Relaxed structures from a DFT study of Sn on Te's site in Mg3CdTe4 (P-43m)

They can include metastable forms and reference structures, such as a clean host or a free molecule. Learned potentials proposed many of the starting structures, and made any amorphous part.

A periodic cell (Cd6Mg18SnTe23, charge +2), relaxed in r2SCAN+rVV10 with forces of up to 0.23 eV/Å left:
48
Lattice="6.4584 -6.4584 6.4584 6.4584 -6.4584 -6.4584 6.4584 12.9167 0" pbc="T T T"
Sn 7.622 -6.717 -5.304
Te 8.176 1.695 -4.861
Te 11.488 4.934 -4.88
Te 11.347 -1.659 -4.787
Mg 9.733 0.029 -3.282
Mg 9.726 6.412 -3.256
Mg 9.784 -6.927 -3.162
Mg 12.935 -3.295 -3.173
Mg 12.882 3.161 -3.176
Mg 6.231 -2.997 -2.983
Te 17.448 1.906 -1.873
Te 11.193 -4.96 -1.757
Te 8.206 -1.673 -1.694
Te 4.921 1.572 -1.679
Te 11.268 1.593 -1.594
Te 8.148 4.792 -1.648
Te 11.303 8.02 -1.638
Te 14.501 -1.654 -1.548
Te 1.603 -1.521 -1.452
Te 14.363 4.845 -1.532
Mg 3.558 3.443 -0.253
Mg 16.266 -3.182 -0.057
Cd 12.945 -6.327 -0.003
Mg 9.735 -3.322 -0.035
Cd 6.662 0.054 -0.049
Mg 9.737 3.245 0.028
Mg 15.943 3.257 0.026
Cd 6.521 6.43 -0.02
Mg 9.71 9.614 -0.024
Cd 12.96 -10.776 0.149
Cd 12.907 0.029 0.095
Cd 6.403 -6.401 0.173
Te 4.957 -1.649 1.426
Te 11.298 -8.118 1.546
Te 11.259 -1.693 1.623
Te 8.077 8.096 1.631
Te 8.166 -4.842 1.681
Te 8.159 1.644 1.681
Te 11.274 4.815 1.731
Te 14.531 1.656 1.767
Mg 6.444 -3.216 3.096
Mg 12.967 -3.209 3.185
Mg 9.674 -0.084 3.227
Mg 9.568 6.376 3.236
Mg 9.702 -6.497 3.273
Mg 12.868 3.242 3.369
Te 11.267 1.536 4.841
Te 7.999 -1.726 4.893

A periodic cell (Cd6Mg18SnTe23, charge +2, net moment 2 μB), relaxed in r2SCAN+rVV10:
48
Lattice="6.4584 -6.4584 6.4584 6.4584 -6.4584 -6.4584 6.4584 12.9167 0" pbc="T T T"
Te 11.245 -1.69 -4.808
Te 8.074 1.607 -4.818
Te 11.1 4.748 -4.726
Mg 9.728 0.041 -3.261
Mg 6.531 3.291 -3.255
Mg 12.894 3.215 -3.227
Mg 9.559 6.488 -3.196
Mg 9.944 -6.753 -3.12
Mg 6.115 -2.854 -2.862
Te 11.123 -11.124 -1.749
Te 11.289 -4.84 -1.699
Te 8.212 -1.657 -1.655
Te 4.988 1.585 -1.689
Te 14.484 4.873 -1.659
Te 14.507 -1.579 -1.594
Te 11.272 1.655 -1.619
Te 8.095 4.823 -1.567
Te 11.258 8.05 -1.629
Te 1.765 -1.383 -1.387
Mg 3.416 3.281 -0.2
Cd 18.715 -0.042 -0.086
Cd 6.468 -6.427 0.048
Cd 12.94 -6.42 -0.029
Mg 9.764 -3.263 0.008
Mg 16.041 -3.261 -0.023
Cd 6.654 0.034 0
Mg 9.743 3.265 0.043
Mg 16.008 3.261 0.027
Cd 6.392 6.419 -0.006
Cd 12.888 0.062 0.05
Mg 9.722 9.606 0.089
Sn 2.015 0.7 0.787
Te 11.273 -8.094 1.559
Te 8.151 -4.829 1.624
Te 5.014 -1.71 1.55
Te 11.297 -1.631 1.643
Te 8.009 8.092 1.606
Te 8.159 1.676 1.676
Te 14.474 1.742 1.735
Te 11.301 4.893 1.701
Mg 9.781 -6.396 3.172
Mg 6.581 -3.253 3.242
Mg 9.736 0.016 3.232
Mg 6.497 3.253 3.23
Mg 9.581 6.469 3.197
Mg 12.863 3.333 3.352
Te 8.119 -1.62 4.838
Te 11.274 1.667 4.866

A periodic cell (Cd12Mg36SnTe47, charge +2), relaxed in r2SCAN+rVV10:
96
Lattice="6.4584 12.9167 6.4584 6.4584 6.4584 -12.9167 -6.4584 12.9167 -6.4584" pbc="T T T"
Mg 3.573 19.026 -15.728
Te 1.518 17.761 -14.498
Te 4.872 21.04 -14.464
Te 4.797 27.434 -14.54
Mg 3.013 9.872 -12.88
Mg 3.22 16.18 -12.909
Cd -0.082 19.463 -12.855
Mg 3.137 22.595 -12.917
Cd 6.428 25.802 -12.899
Cd 6.299 13.1 -12.781
Sn 6.928 8.752 -12.285
Te 4.457 11.62 -11.276
Te 1.534 14.653 -11.337
Te 4.84 17.755 -11.283
Te 4.766 24.168 -11.309
Te 8.054 27.467 -11.276
Te 8.089 14.599 -11.243
Te -1.749 17.789 -11.248
Te 1.607 21.007 -11.236
Te 8.206 21.016 -11.166
Mg -0.016 9.709 -9.67
Mg 6.077 10.041 -9.744
Mg 9.629 12.926 -9.658
Mg -0.046 16.207 -9.743
Mg 3.219 19.351 -9.674
Mg 6.403 22.582 -9.716
Mg 3.195 25.794 -9.684
Mg 6.406 29.071 -9.715
Mg 6.454 16.188 -9.64
Mg 9.741 19.33 -9.556
Mg 3 13.155 -9.535
Te 4.819 8.125 -8.162
Te 8.021 11.226 -8.176
Te -1.559 14.451 -8.154
Te 7.995 24.267 -8.191
Te 1.609 17.708 -8.1
Te 4.812 20.987 -8.1
Te 1.615 24.167 -8.067
Te 4.755 27.501 -8.129
Te 1.613 11.271 -8.036
Te 4.827 14.599 -8.044
Te 8.098 17.752 -8.019
Te 11.276 21.188 -7.847
Mg -2.737 16.395 -6.733
Cd -5.845 12.563 -6.512
Cd 6.469 12.913 -6.466
Cd 0.038 19.366 -6.461
Mg 3.245 22.588 -6.457
Cd 6.419 25.896 -6.523
Mg 3.237 9.666 -6.44
Cd 0.076 12.935 -6.387
Mg 3.243 16.194 -6.425
Mg 9.74 16.164 -6.433
Cd 6.439 19.406 -6.423
Te -1.669 11.291 -4.874
Te 11.425 17.849 -4.932
Te 4.874 24.2 -4.882
Te 1.632 8.052 -4.795
Te 4.842 11.264 -4.829
Te 8.124 14.538 -4.848
Te 1.685 14.565 -4.784
Te 4.841 17.746 -4.794
Te 1.679 20.945 -4.842
Te 8.072 21.042 -4.806
Te -1.585 17.751 -4.718
Mg 0.023 9.718 -3.262
Mg 6.479 16.114 -3.251
Mg 9.722 19.386 -3.31
Mg -0.062 22.459 -3.321
Mg 3.255 25.791 -3.312
Mg 6.415 9.664 -3.185
Mg 3.281 12.905 -3.215
Mg 0.076 16.121 -3.17
Mg 3.244 19.34 -3.19
Mg 3.167 6.463 -3.139
Te 1.83 23.89 -1.879
Te -1.662 8.161 -1.691
Te 8.15 17.729 -1.709
Te 4.767 8.064 -1.558
Te 1.63 11.309 -1.636
Te 4.849 14.554 -1.622
Te 1.657 17.73 -1.57
Te 4.893 20.947 -1.634
Te 1.453 4.643 -1.306
Mg 3.209 9.746 0.036
Cd 6.468 12.913 0.001
Mg 3.278 16.139 0.035
Mg 9.648 16.148 0.001
Cd 6.533 19.312 -0.042
Mg 3.279 22.45 0.005
Cd 0.111 12.942 0.111
Te 4.862 17.768 1.646
Te 4.835 11.311 1.679
Te 8.075 14.554 1.674
Mg 6.402 16.115 3.219
Mg 3.219 19.391 3.199

A periodic cell (Cd12Mg36SnTe47, charge +2), relaxed in r2SCAN+rVV10:
96
Lattice="6.4584 12.9167 6.4584 6.4584 6.4584 -12.9167 -6.4584 12.9167 -6.4584" pbc="T T T"
Sn 1.11 19.273 -18.204
Mg 3.258 18.906 -16.084
Te 4.644 20.892 -14.708
Te 4.801 14.538 -14.552
Te 4.845 27.482 -14.515
Te 1.566 17.562 -14.393
Cd 6.364 19.377 -12.993
Cd 6.475 13.036 -12.887
Mg 3.197 22.507 -12.941
Cd 6.458 25.804 -12.887
Mg 3.263 16.052 -12.796
Cd 0.034 19.299 -12.777
Cd 6.526 8.803 -12.72
Te 4.825 11.178 -11.437
Te 7.999 21.014 -11.351
Te 4.817 17.745 -11.258
Te 4.755 24.162 -11.344
Te 8.051 27.518 -11.298
Te 1.632 14.45 -11.228
Te 8.103 14.591 -11.25
Te -1.646 17.635 -11.224
Te 1.634 20.987 -11.228
Mg 9.554 19.314 -9.799
Mg 3.247 6.514 -9.726
Mg 3.218 12.822 -9.658
Mg 9.687 12.976 -9.658
Mg 6.385 22.601 -9.72
Mg 3.173 25.779 -9.719
Mg 9.632 25.864 -9.719
Mg -3.303 12.974 -9.634
Mg 0.045 16.088 -9.633
Mg 6.445 16.166 -9.65
Mg 3.226 19.351 -9.63
Mg 6.384 29.009 -9.639
Mg 6.18 9.953 -9.389
Te 11.083 21.098 -8.281
Te 7.934 24.314 -8.156
Te 1.667 11.177 -8.076
Te 8.124 11.302 -8.081
Te 4.826 14.489 -8.125
Te 8.075 17.752 -8.055
Te 4.794 21.029 -8.062
Te 1.592 24.174 -8.092
Te 4.709 27.448 -8.101
Te 4.875 8.008 -8.033
Te -1.597 14.467 -8.023
Te 1.603 17.745 -8.031
Mg -2.912 16.448 -6.733
Mg 9.462 22.623 -6.654
Mg 3.234 16.105 -6.484
Mg 9.783 16.24 -6.481
Mg 3.265 9.633 -6.392
Cd 0.112 12.846 -6.398
Cd 6.5 12.988 -6.407
Cd 6.42 19.392 -6.434
Cd 0.04 19.453 -6.378
Mg 3.198 22.624 -6.434
Cd 6.331 25.879 -6.419
Te -1.507 11.114 -4.865
Te 1.667 7.994 -4.808
Te 4.864 11.284 -4.83
Te 1.667 14.531 -4.8
Te 8.169 14.637 -4.841
Te 4.795 17.719 -4.847
Te -1.631 17.769 -4.757
Te 11.476 17.92 -4.848
Te 8.085 21.043 -4.845
Te 4.735 24.241 -4.76
Te 1.61 21.102 -4.716
Mg 3.176 19.318 -3.251
Mg 6.421 22.616 -3.262
Mg 3.228 6.367 -3.212
Mg 0.096 9.596 -3.18
Mg 6.415 9.646 -3.198
Mg 3.263 12.893 -3.209
Mg -0.039 16.049 -3.227
Mg 6.457 16.164 -3.249
Mg -0.032 22.71 -3.104
Te 1.557 17.704 -1.664
Te 8.113 17.785 -1.697
Te 4.781 21 -1.721
Te 1.469 4.717 -1.603
Te 4.778 8.028 -1.607
Te 1.64 11.281 -1.619
Te 4.834 14.57 -1.644
Te 1.574 24.398 -1.392
Cd 6.455 19.426 -0.096
Mg 3.252 9.703 0.009
Cd 6.457 12.934 -0.017
Mg 3.181 16.137 -0.042
Mg 9.629 16.165 -0.018
Mg 3.244 22.563 -0.043
Te 4.742 17.85 1.512
Te 4.842 11.293 1.643
Te 8.056 14.584 1.643
Mg 6.268 16.167 3.036

A periodic cell (Cd6Mg18SnTe23, charge +1, net moment 1 μB), relaxed in r2SCAN+rVV10:
48
Lattice="6.4584 -6.4584 6.4584 6.4584 -6.4584 -6.4584 6.4584 12.9167 0" pbc="T T T"
Sn 7.27 -4.53 -5.524
Te 11.249 -1.577 -4.816
Te 11.208 4.567 -4.781
Mg 6.233 -2.931 -3.284
Mg 9.751 6.407 -3.272
Mg 9.66 0.055 -3.222
Mg 12.913 3.061 -3.22
Mg 6.42 3.253 -3.183
Mg 9.891 -6.734 -3.03
Te 8.217 11.033 -1.761
Te 4.947 -4.874 -1.743
Te 11.194 -4.71 -1.729
Te 14.614 -1.665 -1.656
Te 8.043 -1.598 -1.672
Te 14.483 4.769 -1.654
Te 11.28 1.58 -1.563
Te 8.128 4.832 -1.643
Te 4.748 1.716 -1.542
Te 11.614 -11.164 -1.296
Mg 3.162 3.482 -0.102
Mg 9.671 -9.647 0.034
Cd 6.492 -6.449 0.026
Cd 12.833 -6.333 -0.045
Mg 16.1 -3.367 -0.047
Mg 9.608 -3.186 -0.002
Cd 12.951 -0.087 -0.015
Cd 6.468 0.07 -0.007
Mg 9.718 3.274 0.004
Mg 9.761 9.497 -0.046
Cd 6.569 6.443 0.07
Cd 6.908 12.224 0.369
Te 4.8 -1.652 1.533
Te 11.083 -7.835 1.582
Te 11.273 -1.667 1.615
Te 14.607 1.551 1.582
Te 8.112 1.68 1.612
Te 14.468 -4.818 1.66
Te 8.028 -4.748 1.657
Te 11.333 4.841 1.671
Te 8.268 8.003 1.763
Mg 12.927 3.103 3.144
Mg 6.444 -3.125 3.241
Mg 9.768 0.074 3.168
Mg 6.479 3.289 3.16
Mg 9.57 -6.321 3.332
Mg 9.931 6.458 3.454
Te 8.036 -1.422 4.732
Te 11.37 1.582 4.856

A periodic cell (Cd6Mg18SnTe23, charge +3, net moment 1 μB), relaxed in r2SCAN+rVV10:
48
Lattice="6.4584 -6.4584 6.4584 6.4584 -6.4584 -6.4584 6.4584 12.9167 0" pbc="T T T"
Te 8.075 1.685 -4.758
Te 11.272 4.863 -4.812
Te 11.261 -1.602 -4.744
Mg 12.948 -3.186 -3.205
Mg 9.682 0.081 -3.202
Mg 12.866 3.215 -3.242
Mg 9.588 6.416 -3.235
Mg 6.113 -2.921 -2.907
Mg 10.158 -6.942 -2.749
Te 17.582 1.741 -1.715
Te 11.295 7.965 -1.661
Te 11.265 -4.753 -1.642
Te 1.755 -1.648 -1.587
Te 8.119 -1.618 -1.643
Te 14.485 -1.594 -1.555
Te 4.712 1.536 -1.579
Te 11.272 1.665 -1.604
Te 8.018 4.829 -1.59
Te 14.471 4.805 -1.62
Mg 3.629 3.844 -0.467
Cd 19.059 0.094 -0.101
Cd 12.935 -6.306 0.036
Mg 9.667 -3.211 0.03
Mg 16.095 -3.174 0.033
Mg 9.705 3.29 -0.02
Cd 6.438 6.493 0.044
Mg 9.723 9.472 0.019
Cd 6.597 0.016 0.063
Cd 12.857 0.039 0.068
Mg 15.989 3.183 0.057
Cd 12.906 6.426 0.069
Sn 2.58 0.416 0.365
Te 11.312 -8.127 1.503
Te 8.103 -4.844 1.613
Te 4.901 -1.738 1.576
Te 8.085 1.744 1.616
Te 11.2 -1.611 1.682
Te 14.459 1.665 1.748
Te 11.242 4.86 1.687
Te 8.046 8.098 1.665
Mg 9.69 -6.529 3.045
Mg 12.914 -3.139 3.187
Mg 9.635 0.108 3.187
Mg 9.576 6.426 3.244
Mg 6.533 -3.339 3.258
Mg 12.74 3.196 3.273
Te 7.971 -1.515 4.753
Te 11.197 1.629 4.911

A periodic cell (Cd6Mg18SnTe23, charge +3, net moment 1 μB), relaxed in r2SCAN+rVV10 with forces of up to 0.11 eV/Å left:
48
Lattice="6.4584 -6.4584 6.4584 6.4584 -6.4584 -6.4584 6.4584 12.9167 0" pbc="T T T"
Sn 7.347 -6.604 -5.553
Te 11.394 4.93 -4.914
Te 8.239 1.666 -4.831
Mg 9.758 -0.013 -3.255
Mg 6.564 3.209 -3.266
Mg 9.674 6.438 -3.263
Mg 12.813 3.166 -3.232
Mg 9.958 -6.841 -2.997
Mg 6.123 -2.893 -2.787
Te 17.566 1.759 -1.774
Te 11.282 -4.873 -1.655
Te 4.955 1.498 -1.727
Te 14.372 4.885 -1.67
Te 8.221 -1.671 -1.635
Te 11.28 1.581 -1.595
Te 8.155 4.783 -1.634
Te 11.246 8.013 -1.6
Te 14.516 -1.647 -1.547
Te 7.99 11.347 -1.519
Mg 3.761 3.533 -0.404
Mg 16.24 -3.217 -0.087
Mg 15.906 3.229 -0.074
Cd 12.999 -6.303 0.045
Mg 9.741 -3.293 0.04
Cd 6.654 0.035 0.003
Mg 9.718 3.191 0.016
Cd 6.584 6.416 0.045
Mg 9.621 9.603 -0.016
Cd 12.998 -10.355 0.133
Cd 12.904 0.009 0.089
Cd 12.865 6.464 0.127
Te 4.843 -1.613 1.444
Te 11.321 -8.175 1.518
Te 8.139 -4.874 1.651
Te 11.299 -1.702 1.678
Te 8.167 1.606 1.715
Te 14.519 1.677 1.716
Te 4.911 4.777 1.68
Te 11.265 4.782 1.682
Te 8.097 8.093 1.704
Mg 6.386 -3.266 3.041
Mg 9.729 -0.07 3.237
Mg 9.603 6.327 3.229
Mg 9.646 -6.509 3.268
Mg 6.527 3.18 3.279
Mg 12.806 3.18 3.312
Te 7.979 -1.793 4.909
Te 11.3 1.492 4.889

A periodic cell (Cd12Mg36SnTe47, charge -2), relaxed in r2SCAN+rVV10:
96
Lattice="6.4584 12.9167 6.4584 6.4584 6.4584 -12.9167 -6.4584 12.9167 -6.4584" pbc="T T T"
Sn 1.778 21.155 -17.579
Mg 3.154 19.357 -16.193
Mg 3.201 25.761 -16.165
Te 4.807 14.518 -14.553
Te 4.789 27.438 -14.582
Te 1.619 17.665 -14.52
Te 4.825 20.964 -14.537
Cd -0.019 19.363 -12.978
Mg 3.208 22.581 -12.963
Cd 6.434 12.841 -12.923
Mg 3.214 16.106 -12.913
Cd 6.456 19.39 -12.909
Cd 6.438 25.832 -12.933
Te 4.755 11.286 -11.275
Te 1.62 14.526 -11.288
Te 8.07 14.514 -11.296
Te -1.645 17.732 -11.306
Te 4.821 17.714 -11.288
Te 1.617 20.991 -11.301
Te 8.104 20.994 -11.264
Te 4.809 24.176 -11.298
Te 8.073 27.459 -11.295
Mg 6.448 9.618 -9.726
Mg 3.192 12.895 -9.688
Mg -0.011 16.129 -9.72
Mg 6.44 16.108 -9.697
Mg 3.215 19.354 -9.712
Mg 9.694 19.359 -9.676
Mg 6.452 22.591 -9.699
Mg 3.221 25.817 -9.702
Mg 9.665 25.82 -9.703
Mg 6.417 29.088 -9.722
Te -1.629 14.543 -8.165
Te 4.741 8.085 -8.064
Te 1.592 11.274 -8.086
Te 8.042 11.293 -8.06
Te 4.793 14.537 -8.089
Te 1.626 17.728 -8.115
Te 8.069 17.707 -8.107
Te 4.811 20.989 -8.109
Te 1.616 24.186 -8.107
Te 8.087 24.173 -8.101
Te 4.809 27.45 -8.108
Mg 3.183 9.676 -6.454
Cd -0.087 12.905 -6.462
Mg -3.3 16.075 -6.462
Mg 3.196 16.127 -6.464
Mg 9.686 16.13 -6.453
Cd 0.004 19.375 -6.456
Cd 6.463 19.362 -6.464
Mg 3.228 22.6 -6.473
Mg 9.724 22.558 -6.491
Cd 6.45 25.816 -6.475
Cd 6.457 12.922 -6.439
Cd -6.206 13.153 -6.219
Te 11.271 17.722 -4.886
Te -1.623 17.751 -4.873
Te 1.609 8.076 -4.827
Te -1.631 11.21 -4.824
Te 4.793 11.276 -4.823
Te 1.6 14.532 -4.834
Te 8.075 14.559 -4.798
Te 4.802 17.727 -4.836
Te 1.65 21.012 -4.842
Te 8.094 20.989 -4.83
Te 4.815 24.185 -4.837
Mg 3.208 6.442 -3.257
Mg 6.441 9.671 -3.252
Mg 9.721 19.326 -3.262
Mg -0.02 9.654 -3.233
Mg 3.191 12.899 -3.236
Mg -0.069 16.122 -3.249
Mg 6.44 16.145 -3.223
Mg 3.205 19.36 -3.234
Mg -0.005 22.585 -3.234
Mg 6.448 22.582 -3.242
Mg 3.19 25.786 -3.203
Te 1.618 4.832 -1.697
Te 4.814 8.079 -1.66
Te 1.605 17.715 -1.652
Te 1.567 24.18 -1.653
Te 1.617 11.258 -1.632
Te 4.799 14.534 -1.645
Te 8.077 17.732 -1.639
Te 4.798 20.996 -1.649
Mg 3.206 9.65 -0.014
Cd 6.443 12.905 0.005
Mg 3.204 16.133 -0.006
Mg 9.671 16.126 -0.008
Cd 6.434 19.365 -0.009
Mg 3.183 22.632 -0.037
Te 4.801 11.249 1.611
Te 8.078 14.534 1.632
Te 4.804 17.72 1.622
Mg 6.413 16.105 3.257
Te 4.818 14.482 4.817

A periodic cell (Cd12Mg36SnTe47, net moment 2 μB), relaxed in r2SCAN+rVV10:
96
Lattice="6.4584 12.9167 6.4584 6.4584 6.4584 -12.9167 -6.4584 12.9167 -6.4584" pbc="T T T"
Te 4.815 14.557 -14.557
Te 1.638 17.819 -14.621
Te 4.795 27.47 -14.559
Mg 3.199 16.189 -12.974
Cd -0.012 19.384 -12.92
Mg 3.224 22.607 -12.917
Cd 6.45 25.866 -12.908
Cd 6.257 6.628 -12.788
Te 4.775 11.292 -11.329
Te 8.084 14.53 -11.289
Te 1.632 14.583 -11.32
Te -1.644 17.74 -11.289
Te 4.805 17.738 -11.305
Te 1.627 21.014 -11.285
Te 8.086 21.027 -11.275
Te 4.804 24.22 -11.289
Te 8.078 27.508 -11.27
Mg 6.311 9.677 -9.7
Mg 3.208 12.938 -9.716
Mg 9.676 12.902 -9.688
Mg 6.433 16.129 -9.718
Mg 0.015 16.162 -9.707
Mg 3.231 19.381 -9.698
Mg 9.64 19.351 -9.711
Mg 6.436 22.617 -9.694
Mg 3.213 25.848 -9.686
Mg 9.663 25.856 -9.691
Mg 6.423 29.112 -9.709
Te 8.067 11.213 -8.155
Te 11.164 21.038 -8.153
Te 4.755 8.063 -8.087
Te 1.647 11.279 -8.115
Te -1.596 14.529 -8.123
Te 4.821 14.533 -8.11
Te 1.645 17.746 -8.094
Te 8.046 17.727 -8.113
Te 4.804 21.025 -8.094
Te 1.619 24.209 -8.092
Te 8.038 24.243 -8.104
Te 4.803 27.503 -8.105
Cd 0.037 12.915 -6.461
Cd 6.462 12.867 -6.505
Mg 3.247 16.144 -6.468
Mg 9.624 16.118 -6.48
Cd 0.048 19.423 -6.459
Cd 6.436 19.378 -6.47
Mg 3.223 22.629 -6.451
Mg 9.617 22.62 -6.491
Cd 6.415 25.863 -6.455
Mg 3.197 9.683 -6.439
Mg -3.044 16.171 -6.432
Sn -4.794 14.487 -4.875
Te 1.635 8.061 -4.8
Te -1.597 11.262 -4.845
Te 4.821 11.27 -4.836
Te 8.05 14.516 -4.843
Te 1.661 14.552 -4.822
Te 11.163 17.707 -4.827
Te -1.547 17.79 -4.786
Te 4.809 17.753 -4.82
Te 8.055 21.024 -4.827
Te 1.64 21.062 -4.791
Te 4.794 24.23 -4.805
Mg -0.018 3.222 -3.201
Mg 3.214 6.419 -3.197
Mg 0.01 9.67 -3.224
Mg 6.449 9.687 -3.227
Mg 3.243 12.906 -3.226
Mg -3.047 12.956 -3.203
Mg 6.435 16.131 -3.241
Mg 0.071 16.169 -3.206
Mg 3.236 19.408 -3.221
Mg 9.61 19.352 -3.231
Mg 6.427 22.621 -3.229
Mg -0.005 22.65 -3.182
Mg 3.167 25.82 -3.184
Te 1.653 4.761 -1.57
Te 4.818 8.081 -1.639
Te 1.644 11.268 -1.635
Te -1.553 14.595 -1.585
Te 4.81 14.552 -1.625
Te 8.033 17.732 -1.615
Te 1.666 17.781 -1.601
Te 4.793 21.057 -1.613
Te 1.525 24.297 -1.545
Cd -0.001 6.449 -0.021
Mg 3.23 9.669 0.006
Cd 0.034 12.9 0.024
Cd 6.447 12.921 0.015
Mg 9.657 16.148 0.005
Mg 3.24 16.158 0.023
Cd 6.42 19.396 0.008
Mg 3.165 22.668 -0.014
Te 4.809 11.275 1.634
Te 8.077 14.557 1.651
Te 4.822 17.757 1.666

A periodic cell (Cd12Mg36SnTe47, charge -1, net moment 1 μB), relaxed in r2SCAN+rVV10:
96
Lattice="6.4584 12.9167 6.4584 6.4584 6.4584 -12.9167 -6.4584 12.9167 -6.4584" pbc="T T T"
Cd 0.088 19.43 -19.181
Sn 1.49 21.143 -17.64
Mg 3.227 12.91 -16.132
Mg -0.005 16.182 -16.141
Te 1.675 17.83 -14.644
Te 4.82 14.547 -14.54
Te 4.811 27.47 -14.545
Mg 3.204 16.201 -12.977
Cd 0.006 19.391 -12.976
Mg 3.199 22.613 -12.95
Cd -0.006 12.925 -12.909
Mg -3.231 16.144 -12.898
Cd 6.448 19.401 -12.915
Cd 6.453 25.854 -12.896
Te 4.693 11.381 -11.298
Te 8.08 14.541 -11.279
Te 1.603 14.626 -11.316
Te 4.81 17.743 -11.292
Te -1.633 17.771 -11.298
Te 1.625 21.014 -11.29
Te 8.09 21.009 -11.266
Te 4.807 24.193 -11.291
Te 8.097 27.476 -11.261
Mg 3.236 6.45 -9.679
Mg 0.002 9.691 -9.67
Mg 6.334 9.808 -9.686
Mg 9.666 12.911 -9.662
Mg 3.158 12.999 -9.684
Mg 6.44 16.142 -9.698
Mg -0.017 16.182 -9.692
Mg 3.222 19.382 -9.698
Mg 9.686 19.378 -9.667
Mg 6.446 22.607 -9.691
Mg 3.231 25.835 -9.681
Mg -3.246 12.894 -9.635
Te 4.762 8.12 -8.061
Te 1.649 11.287 -8.085
Te 8.042 11.336 -8.05
Te -1.602 14.549 -8.104
Te 4.799 14.577 -8.078
Te 8.069 17.727 -8.094
Te 1.633 17.756 -8.088
Te 4.813 21.012 -8.089
Te 11.265 20.959 -8.072
Te 1.631 24.2 -8.082
Te 8.072 24.197 -8.089
Te 4.822 27.476 -8.088
Cd 0.013 12.916 -6.457
Cd 6.46 19.38 -6.452
Mg 9.689 22.581 -6.474
Cd -0.006 6.451 -6.42
Mg 3.196 9.677 -6.41
Cd 6.434 12.951 -6.419
Mg 9.658 16.13 -6.445
Mg 3.219 16.166 -6.439
Cd 0.019 19.408 -6.444
Mg 3.24 22.62 -6.443
Mg -3.11 16.043 -6.29
Te -1.578 11.231 -4.851
Te 1.636 8.058 -4.765
Te 4.804 11.286 -4.8
Te 1.638 14.557 -4.803
Te 8.069 14.561 -4.78
Te 4.822 17.75 -4.806
Te 11.219 17.689 -4.814
Te -1.569 17.792 -4.769
Te 1.66 21.025 -4.806
Te 8.086 21.011 -4.81
Te 4.829 24.21 -4.802
Mg -3.156 13.023 -3.432
Mg 3.21 6.4 -3.172
Mg 0.008 9.672 -3.203
Mg 6.452 9.684 -3.226
Mg 3.227 12.92 -3.203
Mg 0.023 16.16 -3.185
Mg 6.452 16.161 -3.195
Mg 3.236 19.384 -3.203
Mg 0.007 22.606 -3.211
Mg 0.005 3.188 -3.141
Te 4.815 8.091 -1.632
Te 1.634 11.284 -1.614
Te -1.633 14.562 -1.637
Te 4.823 14.552 -1.606
Te 8.086 17.748 -1.605
Te 1.658 17.754 -1.589
Te 4.836 21.007 -1.612
Te 1.6 24.185 -1.625
Te 1.688 4.734 -1.531
Cd -0.001 6.415 -0.001
Mg 3.225 9.68 0.018
Cd 6.468 12.92 0.033
Mg 3.245 16.149 0.045
Mg 3.21 22.616 -0.013
Te 4.82 11.276 1.644
Te 8.105 14.551 1.668
Te 4.851 17.72 1.69

A periodic cell (Cd12Mg36SnTe47, charge +1, net moment 1 μB), relaxed in r2SCAN+rVV10:
96
Lattice="6.4584 12.9167 6.4584 6.4584 6.4584 -12.9167 -6.4584 12.9167 -6.4584" pbc="T T T"
Te 1.658 17.741 -14.606
Te 4.807 27.484 -14.542
Mg 3.259 16.127 -12.975
Mg 3.2 22.555 -12.982
Cd 0.042 19.355 -12.912
Cd 6.44 25.833 -12.909
Cd 5.764 7.025 -12.402
Te 4.805 11.247 -11.407
Te 1.689 14.531 -11.33
Te -1.576 17.7 -11.293
Te 4.804 17.734 -11.309
Te 1.647 21 -11.287
Te 8.029 21.038 -11.303
Te 4.749 24.194 -11.345
Te 8.066 27.498 -11.295
Mg 6.284 9.58 -9.816
Mg 3.252 12.87 -9.732
Mg 6.427 16.125 -9.724
Mg 0.164 16.202 -9.729
Mg 3.247 19.377 -9.684
Mg 9.566 19.356 -9.723
Mg 0.023 22.586 -9.67
Mg 6.374 22.625 -9.717
Mg 3.194 25.83 -9.709
Mg 9.64 25.847 -9.687
Mg 6.425 29.086 -9.704
Mg -3.201 12.977 -9.609
Te 8.06 11.113 -8.287
Te 4.816 7.964 -8.154
Te -1.409 14.53 -8.169
Te 11.07 21.103 -8.191
Te 1.693 11.232 -8.128
Te 4.827 14.501 -8.133
Te 8.008 17.736 -8.106
Te 4.773 21.046 -8.072
Te 1.62 24.209 -8.072
Te 7.938 24.29 -8.127
Te 4.761 27.505 -8.121
Te 1.679 17.796 -8.023
Cd 6.454 12.785 -6.572
Mg -2.953 16.195 -6.637
Mg 3.269 9.628 -6.496
Cd 0.134 12.89 -6.451
Mg 3.274 16.122 -6.469
Mg 9.565 16.099 -6.497
Cd 6.405 19.394 -6.463
Mg 9.507 22.68 -6.538
Mg 3.201 3.241 -6.443
Mg -3.193 9.729 -6.393
Cd 0.077 19.471 -6.357
Mg 3.196 22.632 -6.41
Cd 6.351 25.902 -6.426
Sn -4.485 13.874 -5.435
Te 4.848 11.213 -4.854
Te 8.012 14.464 -4.883
Te 1.738 7.991 -4.842
Te -1.375 11.129 -4.835
Te 1.716 14.527 -4.804
Te -1.566 17.727 -4.811
Te 11.091 17.659 -4.786
Te 4.8 17.752 -4.813
Te 8.062 21.013 -4.833
Te 4.778 24.227 -4.771
Te 1.607 21.159 -4.643
Mg 6.421 16.097 -3.263
Mg -0.015 3.232 -3.212
Mg 3.308 6.394 -3.205
Mg 0.195 9.569 -3.173
Mg -2.942 12.679 -3.211
Mg 3.288 12.857 -3.222
Mg 0.071 16.113 -3.229
Mg -3.207 19.348 -3.25
Mg 9.523 19.293 -3.187
Mg 3.22 19.39 -3.204
Mg 6.441 22.61 -3.232
Mg 0.004 22.802 -2.984
Te -1.594 8.064 -1.67
Te -1.608 14.528 -1.676
Te 1.667 4.774 -1.609
Te 4.863 8.073 -1.6
Te 1.724 11.25 -1.574
Te 4.811 14.534 -1.617
Te 7.969 17.691 -1.58
Te 1.632 17.75 -1.62
Te 4.792 21.05 -1.622
Te 1.683 24.637 -1.169
Cd 0.048 6.478 -0.013
Cd 0.017 12.883 -0.014
Cd 6.469 12.944 0.022
Mg 3.223 16.148 0.01
Cd 6.387 19.401 0.039
Mg 3.325 9.678 0.076
Te 1.663 8.088 1.646
Te 4.872 11.327 1.721
Te 8.103 14.555 1.684
Te 4.788 17.743 1.67
